Calculated properties

1. orthorhombic Zr$_{2}$CrHf$_{2}$Mn (space group Cmcm), keeping the Zr$_{2}$CrTi$_{2}$Mn lattice: WC mean density of states in a window of roughly ±0.4 eV centred on E$_{F}$ 1.006 states/eV per atom
2. monoclinic Zr$_{3}$V$_{2}$Se$_{10}$ (space group C2/m): r2SCAN+D3(BJ) mean density of states in a window of roughly ±0.4 eV centred on E$_{F}$ 0.384 states/eV per atom, spin polarization P close to the Fermi level 64.58 %, highest spin moment of any atom 1.465 μB
3. NbPt4Se8Te2 (space group P3m1), +0.8% biaxial strain in the (0001) plane: r2SCAN+D3(BJ) mean density of states in a window of roughly ±0.4 eV centred on E$_{F}$ 0.321 states/eV per atom, strain energy per atom 1.362 meV per atom, average in-plane stress (tensile positive) 1.159 GPa
4. WIr2Co (space group I4/mmm), spins up-down-up-down: DFT-LDA mean density of states in a window of roughly ±0.4 eV centred on E$_{F}$ 1.049 states/eV per atom, highest spin moment of any atom 0.007 μB, energy referenced to the solution from a parallel initial spin alignment 24.40 meV per Co atom
5. Ta3NbSi2 (space group Cmcm): r2SCAN meta-GGA mean density of states in a window of roughly ±0.4 eV centred on E$_{F}$ 0.566 states/eV per atom
6. monoclinic Fe$_{2}$Co$_{5}$Ni$_{5}$ (space group C2/m), under biaxial strain of +1% in the (010) plane, other dimensions fixed: r2SCAN meta-GGA mean density of states in a window of roughly ±0.4 eV centred on E$_{F}$ 0.819 states/eV per atom, spin polarization P close to the Fermi level -67.04 %, highest spin moment of any atom 3.025 μB
7. orthorhombic Ta$_{5}$C$_{6}$ (space group Cmmm): DFT (PBEsol) (remark: doubtful: the cells may differ in a second way, such as a distortion that only some of them made, so their differences needn't come from the stated change) mean density of states in a window of roughly ±0.4 eV centred on E$_{F}$ 0.181 states/eV per atom
8. orthorhombic Mg$_{4}$La$_{2}$AuAg (space group Amm2), (010) plane strained biaxially by +3.6%: optB88-vdW mean density of states in a window of roughly ±0.4 eV centred on E$_{F}$ 0.713 states/eV per atom